Computed values

With band alignment (HSE06, as a correction to r2SCAN+rVV10), we obtain for the (11-20) face of Zn2InSbO6 [R3] (against: water) a height of the HSE06 conduction band edge above the water reduction level at pH 7 of -1.26 eV, an E(O₂/H₂O) − EV (HSE06, pH 7) of 3.18 eV and a HSE06 minimum band-edge margin for overall water splitting at neutral pH of -1.26 eV.
Calculations on the (001) surface of Cu2Al2TeSe3 [C2] with band alignment (HSE06, as a correction to r2SCAN+rVV10) yield a height of the HSE06 conduction band edge above the water reduction level at pH 7 of 0.34 eV, an E(O₂/H₂O) − EV (HSE06, pH 7) of 0.55 eV and a HSE06 limiting driving force for water splitting at pH 7 on the most stable surface of 0.34 eV.
With band alignment (HSE06, as a correction to r2SCAN+rVV10), we obtain for the (110) face of beryllium telluride [F-43m] a height of the HSE06 conduction band edge above the water reduction level at pH 7 of 1.04 eV, an E(O₂/H₂O) − EV (HSE06, pH 7) of 0.39 eV and a HSE06 limiting driving force for water splitting at pH 7 on the most stable surface of 0.39 eV.
Calculations on the (110) surface of Mg2ZnSeS2 [Cmc21] with band alignment (HSE06, as a correction to r2SCAN+rVV10) yield a height of the HSE06 conduction band edge above the water reduction level at pH 7 of 0.88 eV, an E(O₂/H₂O) − EV (HSE06, pH 7) of 1.76 eV and a HSE06 limiting driving force for water splitting at pH 7 on the most stable surface of 0.88 eV.
Calculations on the (100) face of CsDyHgTe3 [Cmcm] (against: water) with band alignment (HSE06, as a correction to r2SCAN+rVV10) (remark: a learned potential puts a cut that couldn't be used 0.06 J/m² lower) yield a height of the HSE06 conduction band edge above the water reduction level at pH 7 of 1.18 eV, an E(O₂/H₂O) − EV (HSE06, pH 7) of -0.72 eV and a HSE06 minimum band-edge margin for overall water splitting at neutral pH of -0.72 eV.
With band alignment (HSE06, as a correction to r2SCAN+rVV10), we obtain for the (10-10) surface of HgTe [P3221] a height of the HSE06 conduction band edge above the water reduction level at pH 7 of -0.08 eV, an E(O₂/H₂O) − EV (HSE06, pH 7) of -0.31 eV and a HSE06 limiting driving force for water splitting at pH 7 on the most stable surface of -0.31 eV.
Calculations on the (010) face of Ca5In2Sb6 [Pbam] (against: water) with band alignment (HSE06, as a correction to r2SCAN+rVV10) yield a height of the HSE06 conduction band edge above the water reduction level at pH 7 of 1.45 eV, an E(O₂/H₂O) − EV (HSE06, pH 7) of -2.11 eV and a HSE06 minimum band-edge margin for overall water splitting at neutral pH of -2.11 eV.
Calculations on the (30-2) face of HgGa4As4S [Cm] (against: water) with band alignment (HSE06, as a correction to r2SCAN+rVV10) (remark: a learned potential puts a cut that couldn't be used 0.06 J/m² lower) yield a height of the HSE06 conduction band edge above the water reduction level at pH 7 of -0.23 eV, an E(O₂/H₂O) − EV (HSE06, pH 7) of 0.19 eV and a HSE06 limiting driving force for water splitting at pH 7 on the most stable surface of -0.23 eV.